DFT results

Formula  Case  Theory  Remark  Result
non-crystalline In–Ga–Zn oxide with [In]:[Ga]:[Zn] = 3:1:1  O atom (bonded to 3 In and 1 Zn; 2.79 Å from the defect) at an O vacancy (charge +2; the missing O was bonded to 4 In; nearest metals In at 2.3 Å, In at 2.4 Å, In at 2.5 Å, In at 2.6 Å and In at 3.6 Å)  r²SCAN  such values missed their lab check; a learned potential made the glass; the sign means little, as η is near 1  C_Q(¹⁷O) -2.57 MHz; asymmetry η_Q of the quadrupole coupling tensor 0.97
non-crystalline In–Ga–Zn oxide with [In]:[Ga]:[Zn] = 3:1:2  O atom (bonded to 3 In; 3.38 Å from the defect) at interstitial H (charge +1; as a hydroxyl; nearest metals Ga at 2.4 Å, In at 2.6 Å, In at 2.6 Å, Zn at 2.7 Å and In at 2.8 Å)  LAK on r2SCAN geometries  such values missed their lab check; a learned potential made the glass  C_Q(¹⁷O) 5.32 MHz